DFT results

HSE06 gives the point defect B_In in cubic indium oxide (In site (C2), charge +3, total moment 1 μB, B relaxed off-centre) a boron–oxygen separation for the 4th closest O in the combined coordination environment of B and its unrelaxed site of 1.57 angstrom, a k_stretch(B–O) for the 4th closest O to B among those adjacent to it or to its initial site of 3.5 eV/Å², a boron–oxygen separation for the 5th closest O in the combined coordination environment of B and its unrelaxed site of 2.53 angstrom, a k_stretch(B–O) for the 5th closest O to B among those adjacent to it or to its initial site of 2.5 eV/Å², a boron–oxygen separation for the 6th closest O in the combined coordination environment of B and its unrelaxed site of 3.02 angstrom and a k_stretch(B–O) for the 6th closest O to B among those adjacent to it or to its initial site of 0.1 eV/Å².